DFT results

orthorhombic In2SiF6 in Fmmm by r²SCAN+rVV10 -> hole effective mass along the c axis 0.49 m₀, hole mass along the a-axis 0.72 m₀, b-axis hole effective mass 5.9 m₀
monoclinic potassium hexachlorostannate(IV) by r²SCAN+rVV10 -> effective mass of holes at 8° to the ab-plane normal 2.3 m₀, hole effective mass mh* at 8° from [100] 4.2 m₀, b-axis hole effective mass 4.3 m₀